First-principles data

[DFT-PBEsol] rhombohedral GaInZnO4 (space group #160), Si incorporated on the Zn sublattice, ordered cell, defect charge +2 (remark: its small supercell probably lowers the symmetry): on-site force constant of Si along the softest direction = 31.6 eV/Å², intermediate principal value of the onsite force-constant tensor Φii of the silicon atom = 37.1 eV/Å², on-site spring constant k_max of silicon in the direction of greatest stiffness = 37.2 eV/Å²
[r²SCAN+rVV10] tetragonal (P42/nmc) Hf0.5Zr0.5O2 with Gd on 3.12% of the cation sites and Ta on 3.12% of the cation sites, stress-free, one quasi-random Hf15Zr15GdTaO64 cell (remark: the cell is held, and may deform if free): effective infrared-active mode frequency = 162 cm-1
[r²SCAN+rVV10] clean TiN(100), reaction Hf(NMe2)4 → C8H23HfN4* + H* (by C-H scission, on the surface's metal atoms; Hf(NMe2)4 = tetrakis(dimethylamido)hafnium) at a full inhibitor layer of aniline (bound by aniline → C6H6N* + ½ H2; 4.5 per nm²), 1.78 nm² supercell (remark: not checked against measurements; from a constrained structure, not a true saddle): saddle-point energy relative to the isolated reactants = 2.80 eV, shift of the transition-state energy by the inhibitor, inhibited less uninhibited surface, each at its best site = 4.87 eV
[LAK] Li2Pd (space group P6/mmm) (remark: not checked against measurements; the lattice has imaginary phonons at 295 K in one or more functionals): product of bulk resistivity and electron mean free path for current along a, with constant mean free path = 19.3 ×10⁻¹⁶ Ω m², ρ₀λ product along c (constant mean free path approximation) = 7.37 ×10⁻¹⁶ Ω m², direction-averaged ρ₀λ product (constant mean free path approximation) = 12.5 ×10⁻¹⁶ Ω m²
[PBEsol on r²SCAN geometries] Ir (space group Fm-3m), Fe migration by the vacancy mechanism, on Ir's site, paired with a vacancy of Ir (remark: not checked against measurements): migration energy for three-dimensional diffusion = 2.52 eV, highest saddle-point energy for solute jumps, relative to the most stable solute–vacancy pair = 1.58 eV, solute–vacancy binding enthalpy at 0 K (positive when the pair is bound) = -0.11 eV
[ωB97X-D3(BJ)] gaseous LaI2⁻, singlet, anion of: lanthanum diiodide: La Hirshfeld charge = -0.16 e, Hirshfeld partial charge on each iodine atom = -0.42 e
[DFT-PBEsol] polar orthorhombic (Pca21) HfO2 with Ce on 6.25% of the cation sites, (111)-oriented film at -1% biaxial strain, single Hf30Ce2O64 special quasirandom structure (remark: not checked against measurements): direction-averaged clamped-strain static permittivity = 23.0, through-thickness static dielectric constant at fixed strain = 23.8, mean electronic dielectric constant = 5.32, static relative permittivity εr along the long axis a at constant strain = 20.4, clamped static relative permittivity along b = 25.1, polar-axis (c) static dielectric constant, strain-clamped = 23.4
[scalar-relativistic r²SCAN] chromium–iron neutral-atom pair in isolation, lowest-energy electronic solution found, head-on encounter, energy as ECM (remark: not checked against measurements): distance of closest approach at 1000 eV = 0.510 Å, distance of closest approach at 3000 eV = 0.3499 Å
[ωB97M-V//ωB97X-D3(BJ)] gas-phase dissociative electron attachment e⁻ + SnCpMe3 → SnMe3⁻ + Cp (remark: not checked against measurements): reaction threshold energy from thermochemistry at 0 K = 0.88 eV
[r²SCAN + T-matrix and Boltzmann transport] α-Al2O3, interstitial Na atom, +1 charge state, 1 × 10²⁰ defects per cm³, excluding scattering by free carriers, isotropic average (remark: this method missed its lab check on dopants that give free carriers; the defect's scattering is probably a little low): κL at 200 K = 62.0 W/(m K), κL at 400 K = 24.3 W/(m K), κL at 600 K = 15.9 W/(m K)
[ωB97M-V/SMD//B3LYP-D4] the aqueous cleavage of the Si-C bond of Si(OH)F2-CH2SiH3 (a cluster model of SiC or SiCO) by HF2⁻, 3 further explicit waters, etchant at 1 mol/L, associative path (remark: this method missed its lab check): Gibbs free energy of association of the separated reactants into the reactant complex at 25 °C = 15.3 kJ mol⁻¹, Gibbs energy of the first transition state relative to the separated reactants (Si-F forms and Si-O forms, 25 °C) = 79.5 kJ/mol, Gibbs free energy of the first intermediate (adduct) relative to the separated reactants at 25 °C = 38.4 kJ mol⁻¹, Gibbs free energy of TS2 (Si–O bond cleavage with H transfer) relative to the separated reactants at 25 °C = 78.1 kJ mol⁻¹, second-intermediate free energy referenced to the free reactants (adduct, 25 °C) = 20.9 kJ mol⁻¹, Gibbs energy of the third activated complex (Si-F bond forming) minus the summed Gibbs energies of the individual reactants at 25 °C = 56.5 kJ mol⁻¹
[r²SCAN+rVV10//rev-vdW-DF2] the reaction TiF* + H* → Ti* + HF* on Si-terminated C49-TiSi2(021) (axes a < c < b) (remark: this method puts whole depositions too far uphill): surface reaction energy ΔE, each adsorbate in its own cell = 2.56 eV
[DD-r²SCAN + one-dimensional multiphonon theory with HSE06 coupling] 4H-SiC (space group #186), Nb incorporated on the Si sublattice, at the k site of Si, total magnetic moment 0 μ_B for q = +1 and 1 μ_B for q = 0 (remark: from an extrapolated curve; other routes probably dominate; depends on where the coupling is taken; such values missed their lab check badly, and real capture can be far faster): direct non-radiative multiphonon capture cross-section for electrons at room temperature, defect initially in charge state +1 = 3.9e-19 cm²
[r²SCAN+rVV10 with HSE06 band edges] 2H-MoTe2, interstitial B atom, Δμi = 0 for all elements, relative to the elemental phases (remark: a lower state may be missing; not checked against measurements): formation energy ΔEf with the Fermi level at the center of the bandgap = 1.30 eV, favoured charge state with the Fermi energy at the middle of the band gap = 1 e
[rev-vdW-DF2] substitutional W on the S sublattice next to an adjacent V_S in the same S sublayer of unsupported monolayer 2H-WS2 (remark: not checked against measurements): binding energy (neutral defects, positive = bound) = 0.99 eV
[r²SCAN ΔSCF on r²SCAN+rVV10 geometries] OH-terminated amorphous SiO2 (4.1 OH nm⁻²), N atom (bonded to 2 C and Al) of intact adsorbed Al(NMe2)3, surface coverage 0.69 nm⁻² (remark: not checked against measurements; one small patch, and a learned potential made the glass; the surface is metastable, as it has a lower form; at best metastable, as a reacted form is lower): N 1s core-electron binding energy shift (ΔCEBE) from N bonded to 2 C and Al in an isolated Al(NMe2)3 molecule = -0.13 eV, initial-state part of the N 1s shift (relative to N bonded to 2 C and Al in gaseous Al(NMe2)3) = 0.47 eV, final-state (screening) part of the N 1s shift (relative to N bonded to 2 C and Al in gaseous Al(NMe2)3) = -0.60 eV